First-principles data

Ag2SiTe4Zn in No. 121, temperature: 600, bands: hse06, carriers: electrons, doping: 19 by r²SCAN's bands fitted to HSE06's (with spin-orbit coupling) -> E_CBM − E_VBM of the bands used (HSE06+SOC) 0.75 eV
TlGeTe2 in P21/c by r²SCAN+rVV10, from the elastic constants -> polycrystalline longitudinal sound velocity 2.18 km s⁻¹, polycrystalline transverse sound velocity 1.16 km s⁻¹, ΘD (elastic) 116 K
Re9Ir in Amm2 by r2SCAN -> net spin moment 0.00 μB/atom
tin monoxide in No. 218 by r²SCAN+rVV10 -> calculated density 5.93 g/cc, crystal binding energy relative to isolated atoms 4.51 eV per atom [expt.: SnO (P4/nmm): cohesive energy = 837.1 kJ/mol (atomisation enthalpy at 298 K); SnO (tetragonal, P4/nmm): density = 6.45 g/cm³ (298 K)]
Be2PoTe in R3m by r²SCAN+rVV10 -> average volume per atom 23.7 A^3/atom
S4WZn in No. 82, temperature: 300 by Boltzmann equation in PET-MAD, on a structure that the potential relaxed and DFT didn't -> direction-averaged lattice thermal conductivity at 300 K from the phonon BTE with a machine-learning interatomic potential 1.80 W m⁻¹ K⁻¹, κL along the highest-κL direction (BTE, MLIP, 300 K) 2.21 W m⁻¹ K⁻¹, MLIP-BTE phonon thermal conductivity at 300 K, minimised over all directions 1.60 W m⁻¹ K⁻¹, κph anisotropy ratio (max/min, 300 K, MLFF + BTE) 1.38, directionally averaged lattice thermal conductivity κL of the isotopically pure crystal at 300 K from the phonon BTE with an ML potential 1.81 W m⁻¹ K⁻¹, average phonon broadening relative to mode frequency at 300 K from the BTE with a machine-learning force field 3.26 %
F2KNbO2 in No. 57 by r²SCANh -> calculated electronic band gap 3.78 eV
Ba5O15Sn6 in No. 164 by r²SCAN+rVV10 with independent particles and HSE06's gap, at 589 nm -> refractive-index anisotropy Δn at 589 nm (when below the direct energy gap) 0.025, refractive index at 589 nm (for photon energies below the direct gap) 2.16